Q: What does GGA-PBEsol give for N diffusion along the Ir(111)/O-terminated α-quartz SiO<sub>2</sub>(0001) coincidence interface (domain-matched at 13:4 surface unit cells, 13.9° twist, SiO<sub>2</sub> carrying strains of -0.4% and -0.4%) (remark: the same calculation in r2SCAN missed its lab check; an idealized interface; some host atoms leave their sites in the lowest form)?
A: The relative stability of the N interstitial (energy above the lowest-energy N state there) is 0.00 eV.

Q: What does r²SCAN give for Hf grain-boundary diffusion in fcc Ir along the Σ5 (210)[001] symmetric tilt boundary (remark: this method missed its lab check; may depend on the cell's width)?
A: The Hf interstitial(cy) migration barrier along [1-20] is 3.01 eV.

Q: What does r²SCAN ΔSCF on r²SCAN+rVV10 geometries give for a surface O atom (bonded to 2 Ta; 1.9 Å below the adsorbate-free surface's top heavy atom) beside the adsorbed product of the step O-H* + O-AlMe(OiPr)* → (O)2Al(OiPr)* + CH4 (earlier: AlMe2(OiPr) monomer binds at O-H and loses Me as CH4) on a-Ta<sub>2</sub>O<sub>5</sub> with OH coverage of 4.7 nm⁻² (surface coverage 0.79 nm⁻²) (remark: its lab check passed, but had no case like this; one small patch, and a learned potential made the glass; the surface is metastable, as it has a lower form; the product may have lower forms)?
A: The O 1s binding energy (referenced to the vacuum level of the adsorbate-free surface, calibrated to one measured line) is 534.69 eV, the O 1s CLS relative to the substrate component is -0.54 eV, the initial-state term of ΔE<sub>B</sub>(O 1s) relative to the substrate line is -0.52 eV and the O 1s final-state shift vs. the substrate line is -0.02 eV.

Q: What does r²SCAN with semicore states give for an O atom (bonded to 1 In, 1 Ga and 1 Zn at 1.80 to 2.09 Å) in amorphous In-Ga-Zn-O (In:Ga:Zn = 2:1:3) (quenched structure 5, no defects) (remark: such values missed their lab check; a learned potential made the glass)?
A: The ¹⁷O quadrupolar coupling constant C_Q is 5.00 MHz.